Si(001) 2x1 (rest of the surface covered with Cl), reaction Ge2H6(g) → Ge2H5* + H* (dissociative adsorption) at the two atoms of one dimer (bare Si and bare Si), 2.36 nm² cell
functional: rev-vdW-DF2//r²SCAN+rVV10
remark: not checked against measurements
pre-reaction adsorption energy (negative = energetically favorable): -0.78 eV
reaction energy ΔE (separated reactants → product): -2.53 eV

amorphous SiO2 with a surface OH density of 4.1 nm⁻², etch step (*O)Si(OH)3 + H2O(g) → *OH + Si(OH)4(g) (H2O breaking the last Si-O back bond; once the site has reacted with 2 H2O), at the Si that starts bonded to O at 1.61, O at 1.61, O at 1.63 and O at 1.65 Å, whose 1.63 Å bond breaks, 1.45 nm² cell
functional: rev-vdW-DF2//r²SCAN+rVV10
remark: not checked against measurements; one patch of a glass that a learned potential made; one site of one small amorphous model; the surface is metastable, as it has a lower form
energy of adsorption before reaction (negative = favourable): -0.69 eV
reaction energy from separated reactants to separated products: 0.88 eV
energy of the separated products relative to the separated reactants for the best site found: 0.64 eV
ΔE_rxn from isolated reactants to adsorbed products (before desorption): -0.47 eV

hydroxylated (0001) slab of hexagonal La2O3 bearing 10.0 OH per square nanometer of surface, reaction O-Hf(C5H5)(NMe2)2* + H2O → O-Hf(C5H5)(NMe2)(OH)* + HNMe2 (co-reactant's ligand exchange; following O-H* + HfCp(NMe2)3 → O-Hf(C5H5)(NMe2)2* + HNMe2; the grafted Hf is bonded to one O and one OH of the surface), 1.20 nm² cell
functional: ωB97M-V//r²SCAN+rVV10
remark: not checked against measurements
ΔE_ads before reaction (negative if bound): -0.78 eV
energy of reaction from isolated reactants to adsorbed products, before any product desorbs: -0.64 eV

β-Ga2O3(010) slab with a fluorinated surface holding 11.6 F per nm², ligand transfer F* + Hhfac → hfac* + HF, which hands hfac to a top Ga atom (originally bonded to 3 F and 2 O), 1.37 nm² cell
functional: RPBE//r²SCAN+rVV10
remark: not checked against measurements; the surface is metastable, as it has a lower form
adsorption energy of the reactant in the initial state, negative when bound: -0.03 eV
reaction energy from the separated reactants to the separated products: 0.51 eV
energy of reaction from the isolated reactants to the adsorbed products, without desorption: 0.47 eV
energy of the desorbed gaseous product relative to its adsorbed state: 0.04 eV
ΔE (separated reactants → separated products, most stable surface structure found): 0.51 eV

β-ZrF4(100) surface, ligand transfer F* + HI → I* + HF, which hands I to a top Zr atom (originally bonded to 6 F), 1.54 nm² cell
functional: RPBE//r²SCAN+rVV10
remark: not checked against measurements
adsorption energy of the reactant in the initial state, negative when bound: 0.29 eV
reaction energy from the separated reactants to the separated products: 0.60 eV
energy of reaction from the isolated reactants to the adsorbed products, without desorption: 0.60 eV
energy of the desorbed gaseous product relative to its adsorbed state: -0.01 eV

α-AlF3(01-12) with one added AlF3 unit, ligand transfer F* + SiCl4 → Cl* + SiFCl3, which hands Cl to the added Al atom (originally bonded to 5 F), 1.92 nm² cell
functional: rev-vdW-DF2//r²SCAN+rVV10
remark: not checked against measurements
adsorption energy of the reactant in the initial state, negative when bound: -0.53 eV
energy of reaction from the isolated reactants to the adsorbed products, without desorption: -0.34 eV
ΔE (separated reactants → separated products, most stable surface structure found): -0.16 eV

hydrogen-passivated (2×1) reconstruction of the germanium (001) surface, outside the reaction site, reaction SiHCl3(g) → SiHCl2* + Cl* (dissociative adsorption; SiHCl2 goes to the Ge atom and Cl to the Si atom) at the two atoms of one dimer (bare Ge and bare Si), 2.56 nm² cell
functional: HSE06-D3(BJ)//r²SCAN+rVV10
remark: not checked against measurements
ΔE_ads before reaction (negative if bound): -0.63 eV
reaction energy from separated reactants to product: -2.33 eV

(111) surface of germanium with every outermost atom terminated by a single hydrogen atom, etch step (*Ge)3GeH + HF(g) → (*Ge)3GeF + H2(g) (HF replacing H), 1.25 nm² cell
functional: HSE06-D3(BJ)//r²SCAN+rVV10 with a CCSD(T) cluster correction
remark: not checked against measurements
energy of adsorption before reaction (negative = favourable): -0.09 eV
reaction energy from separated reactants to separated products: -0.24 eV
ΔE_rxn from isolated reactants to adsorbed products (before desorption): -0.30 eV
energy required to desorb the volatile reaction product: 0.06 eV

adsorbate-free NiSi(010) (space group Pnma, shortest lattice parameter b), etch step HCl(g) → Cl (on 2 Ni) + H (on 1 Si) (HCl breaking its H-Cl bond), 1.13 nm² cell
functional: RPBE//r²SCAN+rVV10
remark: not checked against measurements; the surface is metastable, as it has a lower form
adsorption energy of the reactant in the initial state, negative when bound: 0.09 eV
reaction energy relative to the separated reactants: -0.90 eV

beta-Si3N4 (0001) surface, 6.0 NH2/nm² + 6.0 NH/nm², reaction N-H* + Sn(NMe2)4 → N-Sn(NMe2)3* + HNMe2 (first ligand exchange), 1.50 nm² cell
functional: RPBE//r²SCAN+rVV10
remark: not checked against measurements
ΔE_ads before reaction (negative if bound): 0.46 eV
reaction energy from separated reactants to separated products: 0.40 eV
overall reaction energy at the best site found, separated reactants to separated products: 0.30 eV
energy of reaction from isolated reactants to adsorbed products, before any product desorbs: 1.87 eV

clean Si(001)-(2×1) surface, reaction PH3(g) → PH2* + H* (dissociative adsorption; PH2 goes to the Si atom and H to the Sb atom) at the two atoms of one dimer (bare Si and bare Sb), 2.36 nm² cell
functional: RPBE//r²SCAN+rVV10
remark: not checked against measurements; the adsorbed state is at another site
ΔE_ads before reaction (negative if bound): -0.63 eV

hydrogen-covered (0001) face of 4H-SiC with bilayer-high surface steps, reaction Cl(g) + H* → HCl(g) (abstraction by a radical) at a surface C atom at a step's edge, 2.62 nm² cell
functional: rev-vdW-DF2//r²SCAN+rVV10
remark: not checked against measurements; other bonds change too
ΔE_ads before reaction (negative if bound): -0.71 eV
reaction energy from separated reactants to separated products: -0.17 eV
energy of reaction from isolated reactants to adsorbed products, before any product desorbs: -0.45 eV
energy needed to release the adsorbed product into the gas phase: 0.27 eV